Calculated properties

formula, symmetry, case, method, remark, result
Pt2BiSbAs2, P21, -, r²SCAN, doubtful, refractive index at 589 nm 4.986
YW4O12, I4/mmm, "neutral H interstitial, 34-atom cell, from the pure elements", r²SCAN+SOC, doubtful: it includes the strain energy of another functional's geometry, formation energy 3.38 eV
monoclinic Au3 Sn2 Yb2, #12, -, SOGGA, -, density of states within about 0.4 eV of the Fermi level 0.337 states/eV per atom
tetragonal Ba3 Ir4 Sr1 Ta4, #107, -, PET-MAD-S 1.6 (machine-learned potential), -, formation energy -0.42 eV per atom
Ra1 Te1, -, "thin (110)-oriented layer, ca. 13 Å thick", r²SCAN, -, ionization energy 3.89 eV
tetragonal Br2 K2 O1 Rb2, #139, "neutral K interstitial (K_i), 35-site supercell", r²SCAN+D3(BJ)-ATM, doubtful, net spin moment of the cell 0.001 μB; largest spin moment on one atom 0.000 μB
3R-AgInO2, -, "Hf dopant on an In site (Hf_In), 1-in-7 replacement", LDA, doubtful: it includes the strain energy of another functional's geometry, substitution energy -4.91 eV
rhombohedral Ga1 In3 P4, #160, "neutral P vacancy (V_P) (site 3 of 8), 48 atoms per supercell, pure elements as reference", HSE, doubtful: it includes the strain energy of another functional's geometry, formation energy 2.89 eV
HfTiNiSi2, I-4m2, "(100) surface, 3.8 Å film", GGA-PBEsol, -, work function 3.58 eV
orthorhombic Al2 B7 C1 Mo2, #42, distant dopant pair, r²SCAN, -, density of states within about 0.4 eV of the Fermi level 0.251 states/eV per atom; interaction energy of the pair (negative for attraction) -0.128 eV
SnSi11, P31m, -, r²SCAN, -, computed widest gap near the Fermi level 0.550 eV; computed gap between filled and empty levels 0.550 eV
GaS, R-3m, "Ru substituting for Ga, 1 in 14", HSE06+D3(BJ), -, computed gap between filled and empty levels 0.900 eV; net spin moment of the cell 1 μB; largest spin moment on one atom 0.638 μB
monoclinic Ca2 Li4 Mg1 N6 Si2, #12, "Bi dopant on a Si site (Bi_Si), 1-in-4 replacement", SCAN, doubtful: it includes the strain energy of another functional's geometry, substitution energy 8.15 eV
hexagonal Au3 Cu1, #194, -, r²SCAN+SOC, -, density of states within about 0.2 eV of the Fermi level 0.298 states/eV per atom
monoclinic In3 P1 Sb2(010) slab, #8, 13.4 Å thick, HSE, -, ionization energy 4.94 eV
monoclinic O4 Sc1 Ta1, #10, "freestanding sheet, 2L", r²SCAN, -, ionization energy 8.34 eV